{"formula": "gas-phase RuOF4 + (CH3)3CNH2 ⟶ RuO((CH3)3CNH)F3 + HF", "xc": "ωB97X-D3(BJ)", "bond length r(Ru–F) (reactant 1, reacting bond) [angstrom]": 1.83, "Ru–F Mayer bond order in the first reactant (reacting bond)": 0.83, "atomic charge of Ru in the first reactant from Hirshfeld population analysis [e]": 1.00, "length of the reacting H–N bond in the second reactant [angstrom]": 1.02, "second-reactant Mayer bond order for the H–N bond that undergoes reaction": 0.99}
{"formula": "the gas-phase insertion RuF5 + SiCl2 → Ru(SiCl2F)F4", "xc": "ωB97X-D3(BJ)", "remark": "a species has a lower, rearranged form", "Ru–F distance in the product (broken bond) [angstrom]": 3.22, "Ru–F Mayer bond order in the product (broken bond)": 0.00, "length of the newly formed Ru–Si bond in the product [angstrom]": 2.42, "Mayer bond order of the new Ru-Si bond in the product": 0.83, "length of the newly formed Si–F bond in the product [angstrom]": 1.57, "Mayer bond order of the new Si-F bond in the product": 1.24}